Ba3Au2Zn2As4 (P-3m1, No. 164), uniaxial strain ε = -1.5% along [1-100] by r²SCAN (remark: without LO-TO splitting) => highest zone-center phonon frequency 201 cm⁻¹
InSn (P4/mmm, No. 123), uniaxial strain ε = -2% along [100] by LDA (remark: doubtful: the k-mesh, or the interpolation on it, may be too coarse; without LO-TO splitting) => highest zone-center phonon frequency 94 cm⁻¹